MgSn2 [R32, No. 155] | HSE06 (remark: doubtful) | DOS within ~0.4 eV of E_F 0.380 states/eV per atom
Bi4TeS5 [Pmn2_1, No. 31] | HSE06+D3 | atomic volume 26.9 Å³ per atom
CaCr2B6 [Immm, No. 71] | PBEsol+DMFT | largest local d moment surviving at long times in the paramagnet 0.238 Bohr magnetons | maximum instantaneous local moment of a d shell 1.884 Bohr magnetons | quasi-particle mass in units of the bare band mass 1.204
Y2PtIn [P4/mmm, No. 123], (110) surface, thickness t = 10.0 Å | HSE06 (remark: doubtful: it includes the strain energy of another functional's geometry) | specific surface energy 0.95 J/m2
B2 NiAl [Pm-3m], Ag substituting for Ni, 1 in 16 | AM05 | ΔE_sub 1.60 eV
Hf2V3Fe [R-3m, No. 166], neutral hafnium vacancy (Vac_Hf), 24-site supercell, all Δμ = 0 relative to the elemental phases | r2SCAN-L | defect formation energy 4.89 eV
InAl2B2As5 [R3m, No. 160], (11-20) surface, thickness t = 3.8 Å | HSE06 | ionization energy 5.88 eV
Ta6Cr5Mn [Immm, No. 71], (001) surface, thickness t = 13.0 Å | HSE06 (remark: doubtful: it includes the strain energy of another functional's geometry) | specific surface energy 3.23 J/m2
Ca4AgCuN2 [Amm2, No. 38], (010) surface, thickness t = 3.5 Å | PBEsol | electron affinity (EA) 2.24 eV
BaAg5Ga2 [Immm, No. 71], (010) surface, thickness t = 3.8 Å | r2SCAN+D4 | computed E_g 0.00 eV
LaCuHf2N4 [Cmcm, No. 63] | SOGGA | E_f -1.49 eV/atom
InGa3P2Sb2 [C2, No. 5] | PBEsol | E_f -0.20 eV/atom
Zr2ZnC [Cmcm, No. 63], (001) surface, thickness t = 4.5 Å | AM05 | DOS within ~0.2 eV of E_F 0.701 states/eV per atom
Ba2Pd6SiP [R-3m], neutral Si-on-Pd antisite, 30-atom cell | HSE06 | DOS within ~0.4 eV of E_F 0.289 states/eV per atom
In4Ga4As5Sb3 [Amm2, No. 38], substitutional germanium on the antimony site (Ge_Sb) (site 2 of 2), 1 out of 6 | rev-vdW-DF2 | computed ε(lowest unoccupied) − ε(highest occupied) 0.000 eV
Ba2In [Pnma, No. 62], (010) surface, thickness t = 5.8 Å | r2SCAN | specific surface energy 0.34 J/m2